formula	symmetry	case	method	remark	ΔE_sub [eV]
D0c Pt3Al	-	Ru substituting for Al, 1 in 8	r2SCAN	-	3.68
Hf5Ta2C7	C2/m, monoclinic	N substituting for C (site 4 of 4), 1 in 21	r²SCAN+rVV10	doubtful: it includes the strain energy of another functional's geometry	-1.96
In3GaAl2Sb6	Pmm2, orthorhombic	P substituting for Sb (site 3 of 4), 1 in 24	PET-OMAD-S (machine-learned potential)	-	-0.32
cubic zinc monosulfide	-	Re substituting for Zn, 1 in 16	PBEsol	-	4.86
phi-AgIn2	I4/mcm	Mo substituting for In, 1 in 16	MS0	doubtful: it includes the strain energy of another functional's geometry	2.72
iron disilicide (FeSi2)	P4/mmm, tetragonal	Al substituting for Si, 1 in 36	r2SCAN	-	-0.38
In3Ga5P2Sb6	Pmm2, orthorhombic	Se substituting for P (next to 2 Ga and 2 In), 1 in 4	GAM	doubtful: it includes the strain energy of another functional's geometry	-0.42
lanthanum orthoantimonate (LaSbO4)	C2/c, monoclinic	Bi substituting for La, 1 in 8	PBEsol	-	5.88
ZrOsAs	P31m, trigonal	Sb substituting for As (next to 6 Os and 3 Zr), 1 in 9	MS-B86bl	doubtful: it includes the strain energy of another functional's geometry	1.03
Ti6PtSn	Pm-3, cubic	Au substituting for Pt, 1 in 4	rev-vdW-DF2	doubtful: it includes the strain energy of another functional's geometry	0.87
Na6CdGe2	C2/m, monoclinic	Sb substituting for Cd, 1 in 4	LDA	doubtful: it includes the strain energy of another functional's geometry	0.23
Y3InS	Cmcm, orthorhombic	P substituting for S, 1 in 6	r2SCAN	-	1.03